tetragonal SrTiO3 (space group I4/mcm), Pd on Ti's site, charge -2, spin 1, about Ci symmetry by r2SCAN on HSE06 geometries (remark: some of the distortion may be the host's own) → total spin population on the O atoms 0.52 electrons, total spin population on the Pd atoms 1.31 electrons, total spin population on the Sr atoms -0.01 electrons, total spin population on the Ti atoms 0.19 electrons
monoclinic O<sub>2</sub>Zr, zirconium-site scandium complexed with zirconium-site tantalum (ScZr–TaZr), -1 charge state, S = 1/2, symmetry close to C1 by hybrid DFT (HSE06) → total spin population on the O atoms 0.24 electrons, total spin population on the Sc atoms 0.00 electrons, total spin population on the Ta atoms 0.66 electrons, total spin population on the Zr atoms 0.10 electrons
low quartz (O<sub>2</sub>Si), silicon-site tin complexed with silicon-site zirconium (SnSi–ZrSi), +1 charge state, S = 1/2, symmetry close to C1 by hybrid DFT (HSE06) → total spin population on the O atoms 1.02 electrons, total spin population on the Si atoms 0.00 electrons, total spin population on the Sn atoms -0.01 electrons, total spin population on the Zr atoms -0.01 electrons
ZrSiO4 (space group I41/amd), vacancy of Si, charge 0, spin 1, about C1 symmetry by r2SCAN on HSE06 geometries (remark: a lower, rearranged state exists; the state is in doubt) → total spin population on the O atoms 1.99 electrons, total spin population on the Si atoms 0.00 electrons, total spin population on the Zr atoms 0.01 electrons
wurtzite ZnO (space group P63mc), Tc on Zn's site, charge +3, spin 1, about C3v symmetry by r2SCAN on HSE06 geometries → total spin population on the O atoms 0.45 electrons, total spin population on the Tc atoms 1.48 electrons, total spin population on the Zn atoms 0.07 electrons
cubic Y2O3 (space group Ia-3), Si on Y's site next to a vacancy of O, charge 0, spin 1/2, on the Y site with 6 O at a mean 2.28 Å, about C1 symmetry by DD-PBE0 on HSE06 geometries (remark: this charge is never the stable one) → total spin population on the O atoms 0.28 electrons, total spin population on the Si atoms 0.42 electrons, total spin population on the Y atoms 0.29 electrons